Computed values

[r²SCAN+SOC] YHfSbO6 (P-31c), holes (remark: The holes are so heavy that they may hop rather than move in bands, which the calculation assumes): maximum power factor divided by relaxation time at 300 K = 26 ×10¹⁰ W/(m K² s), maximum power factor divided by relaxation time at 600 K = 30 ×10¹⁰ W/(m K² s), maximum power factor divided by relaxation time at 900 K = 28 ×10¹⁰ W/(m K² s)
[r²SCAN+SOC] C10H16O10Zn (P-1), electrons: maximum power factor divided by relaxation time at 300 K = 8.4 ×10¹⁰ W/(m K² s), maximum power factor divided by relaxation time at 600 K = 13 ×10¹⁰ W/(m K² s), maximum power factor divided by relaxation time at 900 K = 15 ×10¹⁰ W/(m K² s)